Within PET-OMat-S (machine-learned potential), Ti3Co3Ni2Al2 (space group No. 12) is found to have a Debye temperature Θ_D from the average sound velocity of 416.2 K. Ti2TaP (space group No. 63) was studied in HSE, where its Debye temperature Θ_D from the average sound velocity equals 465.9 K.